When C10H18Br2N4Te2Sn (No. 2) is calculated with rVV10, the a-axis lattice constant is 7.041 Å, the lattice parameter b is 7.683 Å, the c lattice constant is 8.777 Å, the density is 2.671 g/cm^3 and the mean NN distance is 1.249 Å.